Calculated properties

pilsenite (Bi$_4$Te$_3$) (R-3m); r²SCAN+rVV10, quasi-harmonic to first order; mean linear CTE (300–1000 K, r2SCAN): 13.7 10⁻⁶/K; constant-volume thermal pressure coefficient at 300 K from the r2SCAN functional: 1.32 MPa/K; r2SCAN-calculated mean Grüneisen constant at 300 K: 1.13; direction-averaged linear CTE at 300 K (r2SCAN+rVV10): 13.6 10⁻⁶/K
Nb3Te4Se2 (C2/m); r²SCAN+rVV10, quasi-harmonic to first order; mean linear CTE (300–1000 K, r2SCAN): 16.4 10⁻⁶/K; constant-volume thermal pressure coefficient at 300 K from the r2SCAN functional: 1.58 MPa/K; r2SCAN-calculated mean Grüneisen constant at 300 K: 1.00; direction-averaged linear expansion coefficient α$_L$(300 K) computed with the r2SCAN functional: 15.7 10⁻⁶/K
sulvanite Cu3NbTe4 (P-43m); r²SCAN+rVV10, quasi-harmonic to first order; mean linear CTE (300–1000 K, r2SCAN): 12.7 10⁻⁶/K; constant-volume thermal pressure coefficient at 300 K from the r2SCAN functional: 1.39 MPa/K; r2SCAN-calculated mean Grüneisen constant at 300 K: 0.90; direction-averaged linear expansion coefficient α$_L$(300 K) computed with the r2SCAN functional: 12.3 10⁻⁶/K